* WZ aluminum arsenide: HSEsol theoretical direct gap Eg,dir 2.470 eV [measured: AlAs (phase not stated): smallest direct gap = 3.13 eV (4 K)]
* SnSTe (space group P3m1), at 2 GPa: PBE+D3(BJ) atomic volume 25 Å³ per atom